| crystal | space group | system | method | remark | result |
|---|---|---|---|---|---|
| diamond cubic Si | Fd-3m | Cu on Si's site, charge 0, spin 1/2, about Cs symmetry | PBEsol on HSE06 geometries | not the lowest state that a search found; not HSE06's ground state; a mean over unlike nuclei or directions; may be spin-contaminated; sensitive to the k-mesh | integrated spin density summed over all Cu sites 0.14 electrons; integrated spin density summed over all Si sites 0.86 electrons |
| anatase (TiO2) | - | Cu_Ti center, charge state -1, spin state S = 1, symmetry close to D_2d | DD-PBE0 on HSE06 geometries | - | integrated spin density summed over all Cu sites 1.04 electrons; integrated spin density summed over all O sites 0.90 electrons; integrated spin density summed over all Ti sites 0.05 electrons |
| monoclinic HfO2 | - | Cu_i center, q = 0, S = 1/2, approximately C1 symmetry | DD-PBE0 on HSE06 geometries | this charge is never the stable one | integrated spin density summed over all Cu sites 0.26 electrons; integrated spin density summed over all Hf sites 0.38 electrons; integrated spin density summed over all O sites 0.36 electrons |
| wurtzite ZnO | P63mc | Cu on Zn's site next to N on O's site, charge 0, spin 1, about C1 symmetry | r2SCAN on HSE06 geometries | - | integrated spin density summed over all Cu sites 0.75 electrons; integrated spin density summed over all N sites 0.67 electrons; integrated spin density summed over all O sites 0.44 electrons; integrated spin density summed over all Zn sites 0.14 electrons |
| low quartz (SiO2) | - | Cu_i–N_O pair, q = +1, S = 1/2, approximately C1 symmetry | PBEsol on HSE06 geometries | - | integrated spin density summed over all Cu sites 0.49 electrons; integrated spin density summed over all N sites 0.30 electrons; integrated spin density summed over all O sites 0.19 electrons; integrated spin density summed over all Si sites 0.01 electrons |
| monoclinic ZrO2 | P21/c | Cu on Zr's site, charge -2, spin 1/2, about C1 symmetry | hybrid DFT (HSE06) | - | integrated spin density summed over all Cu sites 0.74 electrons; integrated spin density summed over all O sites 0.24 electrons; integrated spin density summed over all Zr sites 0.01 electrons |